Calculated properties

When an O atom (bonded to 3 In and 1 Ga; 2.78 Å from the defect) at an O vacancy holding two H (charge 0; as two H on metals; the missing O was bonded to 2 In and 1 Ga; nearest metals Ga at 1.8 Å, In at 2.3 Å, Zn at 2.8 Å, In at 2.9 Å and Zn at 3.5 Å) in amorphous phase of InGaZnO4 (270 K/ps quench) is calculated with r²SCAN (remark: such values missed their lab check; a learned potential made the glass; includes a lasting rearrangement of the glass), the C_Q(¹⁷O) is 2.79 MHz and the quadrupolar asymmetry parameter ηQ is 0.31.